Calculated properties

Within DFT (r2SCAN), BiSc2S [R3m] is found to have a S 3p PDOS per atom integrated over occupied states of 4.7 and an occupied S 3p band center relative to the Fermi level of -5.38 eV.
NiTi [P-3] was studied in DFT (r2SCAN), where its plasma energy equals 2.08 eV, its √⟨v_F²⟩ equals 1.82 ×10⁵ m/s, its ρ_0λ product equals 23.8 ×10⁻¹⁶ Ω m², its lowest Drude plasma frequency equals 2.04 eV, its largest intraband plasma frequency equals 2.17 eV and its ρλ along the most favorable axis equals 22.2 ×10⁻¹⁶ Ω m².
Ga4Pd4Zr3 [Immm] was studied in DFT (r2SCAN), where its plasma energy equals 4.05 eV, its √⟨v_F²⟩ equals 4.49 ×10⁵ m/s, its ρ_0λ product equals 14.4 ×10⁻¹⁶ Ω m², its lowest Drude plasma frequency equals 1.96 eV, its largest intraband plasma frequency equals 5.47 eV and its ρλ along the most favorable axis equals 7.71 ×10⁻¹⁶ Ω m².
CrSrBa2N4 [Pmmn] was studied in hybrid DFT (HSE06), where its calculated minimum direct energy gap equals 2.06 eV and its calculated E_g^SOC equals 1.96 eV.
Ni(HSeO3)2·4H2O [C2/c] was studied in r2SCAN+U+rVV10, where its E_hull equals 2 meV per atom and its density equals 2.76 g cm⁻³.
Within DFT (r2SCAN), PdNi2Si2 [P4/mbm] is found to have a volume per atom of 11.9 Å^3/atom.
orthorhombic ScLaO3 was studied in DFT (r2SCAN), where its mean Bader charge on lanthanum atoms equals 2.13 e, its mean Bader charge on scandium atoms equals 2.07 e and its mean Bader charge on oxygen atoms equals -1.40 e.
Within r2SCAN+rVV10, Bi2CeCs3S6 [C2/m] is found to have a local magnetic moment on Ce of 1.00 μB.